compound, symmetry, method, remark, stiffness matrix element C33 [GPa], stiffness matrix element C44 [GPa]
Zr2S3Se, P-3m1, GFN1-xTB (tight binding), doubtful: it relaxed to a cell whose proportions differ from the given one's by over 8%, 70.05, 2.41